DFT results

We ran r²SCAN on the La-Cu-Au compound LaCu<sub>2</sub>Au<sub>4</sub> in I4/mmm, no. 139 and found that its field gradient Vzz (Cu) is 0.19 ×10²¹ V/m², its field gradient's asymmetry (Cu) is 0.00, its quadrupole coupling size (Cu) is 1.03 MHz and its highest NQR line (Cu) is 0.513 MHz. When Sr<sub>2</sub>ZnTe<sub>2</sub>F<sub>2</sub> in P-4m2, no. 115 is calculated with r²SCAN, the shear modulus is 27.2 GPa, the Young's modulus is 69.1 GPa, the Poisson ratio is 0.27, the density is 5.27 g/cm³, the hydrostatic bulk modulus is 49.4 GPa and the universal anisotropy index is 0.49. When CaMnAs2 in P4/nmm is calculated with r²SCAN, the reflectance (450 nm) is 34 %, the reflectance (550 nm) is 37 %, the reflectance (633 nm) is 39 % and the reflectance (650 nm) is 39 %. We ran r2SCAN+rVV10 on C<sub>4</sub>H<sub>8</sub>N<sub>4</sub>O<sub>2</sub> in P-1, no. 2 and found that its hole mass (at 15° from [011]) is 3.6 m_e, its hole mass (at 25° from [1−10]) is 5.8 m_e and its hole mass (at 27° from a) is 7.7 m_e. When Na<sub>5</sub>SbS<sub>4</sub>Cl<sub>2</sub> in Amm2, no. 38 is calculated with r2SCAN+rVV10, the volume is 25 Å³ per atom. We ran r2SCAN+rVV10 on the barium silver indium telluride BaAgInTe<sub>3</sub> in P2<sub>1</sub>/m, no. 11 and found that its bulk over shear modulus is 1.98, its longitudinal sound speed is 3.05 km/s, its transverse sound speed is 1.68 km/s, its mean sound speed is 1.87 km/s, its Debye temperature is 175 K and its minimum lattice thermal conductivity is 0.35 W/(m K). We ran r²SCAN on spinel ZnSc<sub>2</sub>Se<sub>4</sub> and found that its elastic constant (C11) is 97.7 GPa, its elastic constant (C12) is 54.0 GPa and its elastic constant (C44) is 36.7 GPa. We ran r2SCAN+U shifted to the HSE06 gap on the calcium iron gallium oxide CaFeGaO<sub>4</sub> in Cmcm, no. 63 and found that its onset of direct absorption at 1 per μm is 4.23 eV, its calculated onset above band gap is 0.09 eV, its onset of direct absorption at 10 per μm is 4.62 eV, its direct absorption at 589 nm is 0.00 per μm and its efficiency of an ideal solar cell 0.5 μm thick by direct absorption is 0.0 %. When Ni3Cr2Ti(PO4)6 in R3 is calculated with r2SCAN+U, the magnetisation is 0.056 T and the spin polarisation at Fermi level is 100 %. When V<sub>2</sub>P<sub>3</sub>O<sub>10</sub> in P2<sub>1</sub>/m, no. 11 is calculated with r2SCAN+U, the largest spin moment within a sphere is 1.86 μB. We ran r²SCAN on ordered ScSe<sub>0.8</sub>S<sub>0.2</sub> in Immm, no. 71 (remark: metallic, and in good metals electrons carry most of the heat) and found that its bulk over shear modulus is 1.93, its longitudinal sound speed is 5.66 km/s, its transverse sound speed is 3.13 km/s, its mean sound speed is 3.49 km/s, its Debye temperature is 384 K and its minimum lattice thermal conductivity is 0.91 W/(m K). We ran r²SCAN on double perovskite Ba<sub>2</sub>LuReO<sub>6</sub> and found that its volume is 14 Å³ per atom.